Computed values

Task: estimate the DFT-HSE06 result for NbO4V [P2/c, #13].
Answer: cell parameter a 4.643 Å, b 5.574 Å and c-axis lattice parameter 5.016 Å